Hf₄PdPtNi₂Si₄ (space group Pm)
functional: HSE
average distance between Pt and its 8 nearest neighbours: 2.599 angstrom
average distance between Pd and its 8 nearest neighbours: 2.591 angstrom

Zr₈PdPt₇Sn₂Ge₂Si₄ (space group Cm)
functional: HSE
average distance between Pt and its 8 nearest neighbours: 2.673 angstrom
average distance between Pd and its 8 nearest neighbours: 2.665 angstrom

PdPt₂Ge₄ (space group P2/m)
functional: GGA-PBEsol
average distance between Pt and its 8 nearest neighbours: 2.617 angstrom
average distance between Pd and its 8 nearest neighbours: 2.603 angstrom

Ir₃PtB₈ (space group Fmm2)
functional: r²SCAN
average distance between Pt and its 8 nearest neighbours: 2.238 angstrom